Calculated properties

According to ωB97M-V//r2SCAN+rVV10, the etch step *In + *OH + HBr(g) → *In-Br + H2O(g) (HBr turning OH into H2O, with its Br going to In; once the site has reacted with 1 HBr) on clean amorphous InGaZnO$_{4}$ surface (surface area of 1.16 nm² per cell) (remark: not checked against measurements; one patch of a glass that a learned potential made; the reference surface relaxed to a lower form) has an adsorption energy before reaction (negative if bound) of -0.55 eV. At the rev-vdW-DF2//r2SCAN+rVV10 level, bis(ethylcyclopentadienyl)ruthenium adsorbed on a full inhibitor layer of acetylacetone (enol) (bound by Hacac → C5H7O2* + H*; 0.7 per nm²) on amorphous SiO$_{2}$ film surface with an areal OH density of 4.1/nm² (A = 1.45 nm² per cell) (remark: not checked against measurements; one patch of a glass that a learned potential made; the slab has a lower form) shows a molecular adsorption energy (negative if bound) of -0.98 eV. At the one-shot HSE06 on r2SCAN+rVV10 orbitals and geometries level, an unsupported (111) nanosheet comprising 5 cationic layers of orthorhombic Pca21-HfO$_{2}$ (polar c axis, coverage of 3 H$_{2}$O per 45 Å² on each face) (remark: not checked against measurements) shows an energy of the crystal that it was cut from relative to the bulk monoclinic (P21/c) phase of 71.9 meV per cation. At the transition-state theory on r2SCAN+rVV10 level, bis(ethylbenzene)molybdenum adsorbed on a full inhibitor layer of bis(dimethylamino)dimethylsilane (bound by SiMe2(NMe2)2 → SiC6H17N2* + ½ H2; 2.0 per nm²), less one molecule per cell, on bare Mo(110) (1.54 nm² cell, gas at 10 Pa) (remark: not checked against measurements; a structure isn't fully relaxed; with estimated vibrations) shows a log10 of the equilibrium fractional coverage by the intact molecule, ignoring reactions (250 °C) of 0.0.